Calculated properties

Compound, Symmetry, Case, Theory, Result
B11 ZrAg, P4/nmm, "-1.5% biaxial strain in the (100) plane, other dimensions held", r2SCAN, average distance from each atom to its closest neighbor 2.880 Å; minimum first-shell coordination distance d_min of Zr 2.909 Å; distance from zirconium to the furthest atom in its first coordination sphere 3.481 Å
CrVO3, R32, -, PBE0, magnetic moment 0.00 μB/atom